First-principles data

Crystal & Symmetry & System & Method & Remark & Result \\
\hline
MgO & Fm-3m & interstitial Co & DD-RSH-CAM & further charges may be stable & trap level E$_{t}$ − E$_{v}$ (0/-) 8.41 eV; trap depth E$_{c}$ − E$_{t}$ (0/-) 0.16 eV \\
C$_{6}$H$_{6}$O$_{4}$ (10$\bar{2}$) & P2$_{1}$/m, no. 11 & terminated by half a layer of H, with H (out of CH), C (out of C$_{2}$O), O (out of H$_{2}$O), O (out of C$_{2}$H$_{2}$O), C$_{2}$H$_{2}$ (out of C$_{2}$H$_{2}$O), 2 H (out of H$_{2}$O), CO (out of C$_{2}$O), C (out of CH), CO, half a layer of H and CO beneath & r²SCAN+rVV10 & - & out-of-plane displacement of outer hydrogen atoms (positive away from the slab centre) -0.87 Å \\
S$_{2}$SeZn$_{3}$ (13$\bar{3}$) & Cc, no. 9 & S2SeZn3-terminated, with S2SeZn3 beneath & r²SCAN & - & averaged surface energy E$_{surf}$ 0.50 J m-2; average isotropic surface stress (positive = tensile) 0.3 N/m \\
C$_{4}$NTi$_{5}$ (010) & Immm, no. 71 & C4NTi5-terminated, with C4NTi5 beneath & r²SCAN & - & out-of-plane displacement of outer titanium atoms (positive away from the slab centre) -0.10 Å; out-of-plane displacement of outer carbon atoms (positive away from the slab centre) 0.02 Å; out-of-plane displacement of outer nitrogen atoms (positive away from the slab centre) -0.03 Å \\
zinc-blende GaAs & F-43m & O on As's site next to interstitial H & HSE06 & shallow levels aren't counted & max. stable charge state 2 e; lowest stable net charge 0 e \\
tetragonal zircon BiVO4 & I41/amd & N on O's site & r²SCAN with HSE06 band edges & - & trap level E$_{t}$ − E$_{v}$ (+/0) 0.72 eV; trap depth E$_{c}$ − E$_{t}$ (+/0) 3.02 eV; trap level E$_{t}$ − E$_{v}$ (0/-) 1.18 eV; trap depth E$_{c}$ − E$_{t}$ (0/-) 2.56 eV \\
K$_{2}$Nd(NO$_{3}$)$_{5}$·2H$_{2}$O (010) & Fdd2, no. 43 & terminated by H (out of KOH), with H, O, KO (out of KOH), N, 2 O, O, O, O, O, N, NdNO, N, O, O, O, O, 2 O, N, KOH, H, O, O, H, KOH and N beneath, from the bulk band edges & HSE06 & 4f levels left out & EA 1.53 eV \\
C$_{2}$La$_{2}$N$_{4}$O & C2/c, no. 15 & V$_{O}$ migration, ion charge: -2, path: the easiest & HSE06 on a learned potential's paths & - & activation barrier for hopping 1.46 eV \\